First-principles data

Task: estimate the transition-state theory on r2SCAN+rVV10 result for the reaction O-[C3H9Si]* + Ru(dmpd)2 → O-Ru(dmpd)* + [C3H9Si]dmpd (Ru(dmpd)2 = bis(2,4-dimethylpentadienyl)ruthenium) at a full inhibitor layer of (dimethylamino)trimethylsilane (bound by SiMe3(NMe2) + H* → SiC3H9* + C2H7N; 0.7 per nm²) on methylated a-SiO$_{2}$ representing SiOCH, with surface densities of 2.8 nm⁻² for Si-CH$_{3}$ and 1.4 nm⁻² for OH (surface cell area 1.45 nm², p = 10 Pa) (remark: not checked against measurements; from a constrained structure, not a true saddle; one patch of a glass that a learned potential made; the final products' energy is unknown; the slab may have a lower form; with estimated vibrations).
Answer: log10 of the net rate per site in s⁻¹, ignoring competing reactions (150 °C) -28.5, log10 of the net rate per site in s⁻¹, ignoring competing reactions (250 °C) -23.3 and log10 of the net rate per site in s⁻¹, ignoring competing reactions (350 °C) -19.7

Task: estimate the r2SCAN+rVV10 result for lithium- and tantalum-codoped wurtzite AlN, with 16.7% and 16.7% of cation sites occupied, respectively (no applied stress, one SQS realization with cell contents Al$_{32}$Li$_{8}$Ta$_{8}$N$_{48}$).
Answer: mean Born effective charge of N (perpendicular to c) -2.62 e and mean Born effective charge of N (along c) -2.98 e

Q: What does r2SCAN give for H interstitial in amorphous In-Ga-Zn-O (In:Ga:Zn = 2:1:3) (E$_{F}$ = E$_{C}$, 28 sampled sites capable of trapping electrons) (remark: a learned potential made the glass)?
A: The share of sites whose stable charge is +1 is 100 %.

Task: estimate the LDA result for cobalt-doped tetragonal Hf$_{0.5}$Zr$_{0.5}$O$_{2}$ (space group P42/nmc) with Co on 9.38% of its cation sites and compensating vacancies on 4.69% of its O sites (no applied stress, one SQS realization with cell contents Zr$_{15}$Hf$_{14}$Co$_{3}$O$_{61}$) (remark: the same calculation in r2SCAN+rVV10 missed its lab check).
Answer: energy relative to the polar Pca21 phase -36.7 meV per formula unit

Task: estimate the LAK on r2SCAN geometries result for the 30 In atoms in non-crystalline In–Ga–Zn oxide with [In]:[Ga]:[Zn] = 5:1:6 (non-defective cell, melt-quench realization 4) (remark: such values missed their lab check, which had only other elements; a learned potential made the glass).
Answer: mean size of the quadrupole coupling C_Q of ¹¹⁵In (over all) 181 MHz, mean size of the quadrupole coupling C_Q of ¹¹⁵In (over the 3 bonded to 4 O) 198 MHz, mean size of the quadrupole coupling C_Q of ¹¹⁵In (over the 12 bonded to 5 O) 181 MHz and mean size of the quadrupole coupling C_Q of ¹¹⁵In (over the 15 bonded to 6 O) 178 MHz

Q: What does HSE06 on r2SCAN geometries give for a Ga atom (neighbours O at 1.82, 1.84, 1.85 and 1.99 Å; nearest metal Zn at 3.13 Å; 2.27 Å from the defect) at an O vacancy (charge +2; the missing O was bonded to 1 Ga and 2 Zn; nearest metals Zn at 2.2 Å, Ga at 2.3 Å, Zn at 2.5 Å, Zn at 3.1 Å and Ga at 3.7 Å) in underdense amorphous InGaZnO$_{4}$ of density 5.53 g/cm³ (remark: such values missed their lab check; a learned potential made the glass)?
A: The quadrupole coupling C_Q of ⁷¹Ga is 30.6 MHz and the field-gradient asymmetry η is 0.49.

Task: estimate the r2SCAN result for the Ti_Ni substitutional defect at the (011) twin boundary in MnP-type NiSi (area per solute atom of 0.66 nm²) (remark: not checked against measurements).
Answer: segregation energy from a substitutional site in bulk NiSi (negative if bound) (most stable site) -0.38 eV

Task: estimate the LAK + Boltzmann transport with a constant mean free path result for TaRhSi [Pnma] (r2SCAN structure, axes b < a < c) (remark: the same calculation in r2SCAN missed its lab check; the mean Hall coefficient's sign depends on the scattering that is assumed).
Answer: ordinary weak-field Hall coefficient at 295 K (negative if electron-like) (field along a) 9.85 ×10⁻¹⁰ m³/C, ordinary weak-field Hall coefficient at 295 K (negative if electron-like) (field along b) 17.4 ×10⁻¹⁰ m³/C, ordinary weak-field Hall coefficient at 295 K (negative if electron-like) (field along c) -7.42 ×10⁻¹⁰ m³/C and ordinary weak-field Hall coefficient at 295 K (negative if electron-like) (averaged over directions) 6.59 ×10⁻¹⁰ m³/C

Q: What does ωB97M-V//ωB97X-D3(BJ) give for gaseous TaF4(OH) (name: tetrafluoro(hydroxo)tantalum)?
A: The O 2p share of the orbital emptied by vertical ionization is 82 %, the F 2p share of the orbital emptied by vertical ionization is 12 %, the Ta 5d share of the orbital emptied by vertical ionization is 4 % and the root-mean-square radius of the orbital emptied by vertical ionization is 1.3 Å.

Q: What does r2SCAN give for Hf$_{0.5}$Zr$_{0.5}$O$_{2}$ (polar orthorhombic, No. 29) doped with Sc and Ta on 3.12% and 3.12% of the cation sites respectively (no applied stress, one SQS realization with cell contents Hf$_{15}$Zr$_{15}$ScTaO$_{64}$) (remark: not checked against measurements)?
A: The lattice constant a is 5.262 Å, the lattice constant b is 5.044 Å and the lattice constant c is 5.074 Å.

Q: What does r2SCAN give for interstitial Ge (Ge$_\text{i}$) diffusion in corundum (Al$_{2}$O$_{3}$) (path: the lowest for long-range travel, charge +4) (remark: not checked against measurements)?
A: The migration barrier is 3.58 eV.

Q: What does r2SCAN+rVV10 give for AlEt3 adsorbed on hydroxylated hexagonal La2O3(0001), with 10.0 OH per nm² (intact molecule, surface coverage 0.83 nm^-2) (remark: one of several forms of this termination; the surface is metastable, as it has a lower form)?
A: The shortest bond from adsorbate Al to surface O is 1.84 Å and the largest change in Al-C bond length on adsorption is 0.053 Å.

Q: What does r2SCAN give for an H atom (neighbours Zn at 1.71 Å (which has 5 O), Zn at 1.72 Å (4 O); nearest O at 2.49 and 2.55 Å) at an O vacancy holding two H (charge 0; as two H on metals; the missing O was bonded to 2 In and 2 Zn; nearest metals Zn at 1.9 Å, In at 2.1 Å, In at 2.2 Å, Zn at 3.0 Å and Zn at 3.3 Å) in indium zinc oxide (amorphous, 1 In per 2 Zn) (remark: such values missed their lab check, which had only other elements; a learned potential made the glass; the sign means little, as η is near 1)?
A: The quadrupole coupling C_Q of ²H is 0.035 MHz and the field-gradient asymmetry η is 0.98.

Task: estimate the optB88-vdW//rev-vdW-DF2 result for CH$_{2}$C(C)CC(CH)CH$_{2}$* → CH$_{2}$C(C)CC(CH)CH* + H* on Ru(10-15) (remark: not checked against measurements).
Answer: reaction energy (each species adsorbed separately) 0.53 eV

Task: estimate the harmonic transition-state theory on RPBE//rev-vdW-DF2 result for transfer of one H atom from adsorbed cyclo[CH$_{2}$CH$_{2}$CH$_{2}$CH$_{2}$CH] to the surface, giving cyclo[CH$_{2}$CH$_{2}$CH$_{2}$CHCH]*, on the aluminum-terminated (110) facet of Al$_{3}$Ta.
Answer: log10 of the forward rate constant in s⁻¹ (200 °C) 3.2, log10 of the forward rate constant in s⁻¹ (300 °C) 5.0, log10 of the forward rate constant in s⁻¹ (400 °C) 6.2 and log10 of the backward rate constant in s⁻¹ (300 °C, per site at unit coverages) 11.3

Q: What does r2SCAN give for a symmetric Σ7 (321)[-111] tilt grain boundary in RuAl (CsCl structure) decorated with Al on Ru sites (solute coverage of 1.0 nm⁻²) (remark: not checked against measurements)?
A: The segregation energy from the same sort of site in bulk RuAl (negative if bound) (most stable site) is -0.60 eV.

Task: estimate the r2SCAN ΔSCF result for an O atom (neighbours Zn at 1.89 Å (which has 3 O), Zn at 2.00 Å (4 O), In at 2.11 Å (5 O), In at 2.26 Å (6 O); 2.7 Å from the defect) at an O vacancy holding one H (charge +1; as H on metal; the missing O was bonded to 2 In and 2 Zn; nearest metals Zn at 2.0 Å, In at 2.2 Å, In at 2.2 Å, Zn at 2.5 Å and Zn at 3.5 Å) in non-crystalline In–Ga–Zn oxide with [In]:[Ga]:[Zn] = 2:1:1 (remark: not checked against measurements; a learned potential made the glass; without the cell's charged background, about 0.2 eV higher per unit of positive charge).
Answer: core-level O 1s binding-energy shift (relative to its element's mean in the defect-free film) 0.77 eV

Task: estimate the r2SCAN + T-matrix and Boltzmann transport result for W incorporated on the In sublattice (W$_\text{In}$) in bixbyite In$_{2}$O$_{3}$ (In(C2) site, q = +3, without phonon-carrier scattering, n$_{def}$ = 1e20 cm⁻³) (remark: this method missed its lab check on dopants that give free carriers; the defect's scattering is probably a little low).
Answer: mean phonon-defect scattering rate (0.5 THz) 0.075 ns⁻¹, mean phonon-defect scattering rate (1 THz) 1.2 ns⁻¹, mean phonon-defect scattering rate (1.5 THz) 6.3 ns⁻¹, mean phonon-defect scattering rate (2 THz) 28 ns⁻¹, mean phonon-defect scattering rate (3 THz) 120 ns⁻¹ and mean phonon-defect scattering rate (4 THz) 120 ns⁻¹

Q: What does r2SCAN+rVV10//rev-vdW-DF2 give for surface decomposition of SiCl$_{3}$F* to SiCl$_{2}$F* + Cl* on the Si termination of CoSi$_{2}$(111) (remark: the same calculation in rev-vdW-DF2 missed its lab check)?
A: The activation barrier from the adsorbed reactant is 1.04 eV and the energy of the transition state relative to the gas-phase reactant is 0.63 eV.

Q: What does r2SCAN with HSE06 band edges give for As incorporated on the Hf sublattice (As$_\text{Hf}$) in monoclinic HfO$_{2}$ [P2$_{1}$/c, monoclinic] (atoms exchanged with reservoirs of the pure elements) (remark: not checked against measurements)?
A: The formation energy with Fermi level in mid gap is 8.30 eV and the most stable charge with Fermi level in mid gap is -1 e.

Q: What does PBEsol give for an interstitial Al atom (Al$_\text{i}$) in rutile GeO$_{2}$ [P4$_{2}$/mnm, tetragonal] (in the most stable geometry along its diffusion pathway) (remark: not checked against measurements)?
A: The lowest principal value of the elastic dipole (positive if it expands the crystal) (charge +3, Fermi level at the valence band top) is 9.0 eV, the middle principal value of the elastic dipole (positive if it expands the crystal) (charge +3, Fermi level at the valence band top) is 18.1 eV and the highest principal value of the elastic dipole (positive if it expands the crystal) (charge +3, Fermi level at the valence band top) is 32.6 eV.

Q: What does r2SCAN give for Cu incorporated on the Ti sublattice (Cu$_\text{Ti}$) in cubic TiSrO$_{3}$ (remark: the spin is unsure)?
A: The unpaired electrons (charge -1) is 2, the unpaired electrons (charge -2) is 1, the unpaired electrons (charge -3) is 0.0, the local moment on the Cu atom (charge -1, in its PAW sphere) is 0.98 μB and the local moment on the Cu atom (charge -2, in its PAW sphere) is 0.69 μB.

Task: estimate the transition-state theory on ωB97M(2)//PBE0-D3(BJ) result for the gas-phase reaction Si(NHiPr)(NMe2)3 → Si(NH2)(NMe2)3 + propene (remark: not checked against measurements).
Answer: log10 of the high-pressure rate constant in s⁻¹ (200 °C) -19.4, log10 of the high-pressure rate constant in s⁻¹ (300 °C) -13.7 and log10 of the high-pressure rate constant in s⁻¹ (400 °C) -9.6

Q: What does r2SCAN+rVV10 give for Pt grown pseudomorphically on the clean (100) surface of cubic TaN (2 atomic layers thick) (remark: includes a change of the substrate itself; a soft, vacancy-free slab, unlike the real crystal; the slab's layers can slide, which moves energies by 0.2 eV)?
A: The work function is 5.77 eV, the shortest distance from the first layer to substrate Ta is 2.35 Å, the Bader charge per atom of the first layer is -0.29 e, the magnitude of the top layer's Hirshfeld spin moment per atom is 0.00 μB and the top layer's d-band centre relative to the Fermi level is -1.88 eV.